With harmonic transition-state theory on rev-vdW-DF2, we obtain for the reaction Ru(C2H5)Cp(CO)2* + O* → Ru(C2H4)Cp(CO)2* + OH* on Ru(10-15) (remark: this method missed its lab check on barriers) a log10(kf/s⁻¹) at 200 °C, per site at unit coverages of -8.7, a log10(kf/s⁻¹) at 300 °C, per site at unit coverages of -5.1, a log10(kf/s⁻¹) at 400 °C, per site at unit coverages of -2.5 and a base-10 logarithm of the per-site reverse rate constant in s⁻¹ at 300 °C and unit coverages of -16.0. With DFT-HSE06, we obtain for a ruthenium substitutional on aluminum in wurtzite AlN (chemical potentials referenced to the elemental phases) (remark: a hybrid suits this metal reservoir poorly; not checked against measurements) a defect formation energy at the valence band maximum (q = -2) of 14.12 eV and a defect formation energy at the valence band maximum (q = -3) of 19.68 eV. With DFT-PBEsol, we obtain for wz-GaN with a cation-site Sc concentration of 50% ((0001) monodomain film, in-plane biaxial strain +2%, a single quasi-random Ga24Sc24N48 configuration) (remark: not checked against measurements) a C11 of 248 GPa, a C12 of 144 GPa, a C13 of 122 GPa, a C33 of 115 GPa and a C44 of 92 GPa. With r2SCAN ΔSCF on r2SCAN+rVV10 geometries, we obtain for a C atom (bonded to H, 2 C and Zr; one of 5 alike) of intact adsorbed ZrCp(NMe2)3 on clean Si(100)-p(2×2) surface with asymmetric dimers (θ = 0.85 nm⁻²) (remark: not checked against measurements; partly dissociated, with a bond stretched by over 18%) an initial-state part of the C 1s shift (relative to C bonded to H, 2 C and Zr in gaseous ZrCp(NMe2)3) of 1.94 eV.